Calculations on the band of the skeletal bend at C bonded to O and Ru (mixed with the skeletal bend at Ru bonded to six C and O; the highest in wavenumber of 3 such; one mode per cell) at the reacting site after the step Ru(dmbd)(CO)3 → Ru(dmbd)(CO)2* + CO (dmbd = 2,3-dimethylbutadiene) on hydroxyl-terminated α-Al₂O₃(0001) (15.3 μ-OH/nm²) (cell area 1.4 nm²) with r2SCAN+rVV10 (remark: the product may have lower forms) yield a contribution of the assigned motion to the band of 39 %.